Computed values

[r2SCAN] AuScO (P-1): formation enthalpy = -2.34 eV/atom
[r2SCAN] TaRhCu (Cmcm): B0 = 224 GPa
[r2SCAN] Mn2CuGa (P4/mmm): formation enthalpy = -0.10 eV/atom
[derived from the RPA on the volume (on r2SCAN's orbitals)] La3GaO6 (Cmc21): ρ_RPA = 6.14 g/cm³
[r2SCAN] Li2BiIO5 (P4mm): mean atomic volume = 16.1 Å3/atom
[r2SCAN] YZrO2N (P63cm): formation enthalpy = -3.16 eV/atom
[HSE06] AlWO4 (C2/m): calculated smallest valence-to-conduction band separation at the same k-point = 2.39 eV
[PET-MAD, harmonic, on a structure that the potential relaxed and DFT didn't] Sr2Mg3O5 (Pmmn): MLIP-predicted lowest ω_opt(Γ) (< 0 if imaginary) = 51 cm^-1, highest Γ-point phonon frequency without LO-TO splitting (machine-learning potential) = 660 cm^-1, lowest vibrational wavenumber among modes that double the unit cell (machine-learned force field, negative when imaginary) = 27 cm^-1, most negative phonon frequency (MLIP, 0 if no imaginary modes) = 0 cm^-1, maximum phonon frequency (machine-learning potential) = 660 cm^-1, average phonon frequency from a machine-learning interatomic potential = 332 cm^-1
[r2SCAN] SrCr3Ga5 (P3m1): net spin moment = 0.01 μB/atom
[r2SCAN] BeP2N4 (I-4): crystal density = 3.31 g/cm³, E_hull (compound itself excluded from the hull) = 105 meV per atom, cohesive energy per atom = 4.99 eV/atom
[r2SCAN] Sc2Co3Ni5 (C2/m): crystal density = 7.35 g/cm³, E_hull (compound itself excluded from the hull) = 60 meV per atom, cohesive energy per atom = 4.80 eV/atom, total density of states (TDOS) at EF = 0.75 per eV per atom
[r2SCAN+rVV10] TiSbTe4 (P4/mcc): crystal density = 6.60 g/cm³, E_hull (compound itself excluded from the hull) = 139 meV per atom, cohesive energy per atom = 3.28 eV/atom, total density of states (TDOS) at EF = 0.57 per eV per atom
[r2SCAN] ZnGaN2 (P3m1): mean atomic volume = 12.5 Å3/atom
[LDA] CuBi (P21/c): crystal density = 10.12 g/cm³, E_hull (compound itself excluded from the hull) = 22 meV per atom, total density of states (TDOS) at EF = 0.24 per eV per atom
[r2SCAN] Mn3Co3Ga2 (Pmmm) (remark: the magnetic order is undecided): net spin moment = 1.92 μB/atom
[r2SCAN] In2WO3 (P1): calculated band-gap energy = 0.00 eV